Simulation summary

Crystal & Case & Method & Remark & Impurity segregation energy with respect to the substitutional position in bulk Cu (negative = attractive) [eV] \\
\hline
V impurity at the Sigma 11 (113) symmetric tilt boundary about [1$\bar{1}$0] in fcc Cu & one solute per 0.85 nm² of GB, occupying the Cu site that is most compressed & r2SCAN & this method missed its lab check & 0.02 \\